| Compound | Space group | Method | Interband ε2 (3 eV) | Interband ε2 (5 eV) |
|---|---|---|---|---|
| Mg3Pt | P63/mmc | r2SCAN meta-GGA | 7.9 | 3.4 |